Calculations on the Cu$_{\mathrm{i}}$–Ca$_{\mathrm{Hf}}$ complex in monoclinic hafnium dioxide (P2$_{1}$/c) (charge +2, spin 1/2, about C1 symmetry, nucleus: Hf with 7 O at 2.07 to 2.18 Å, 2.07 Å from the atom with the most spin) with HSE (remark: the isotropic part lacks core polarization) yield an A$_{iso}$(¹⁷⁷Hf) of -21.9 MHz and an axial part (A∥ − A$_{iso}$)/2 of the ¹⁷⁷Hf hyperfine tensor of 0.88 MHz.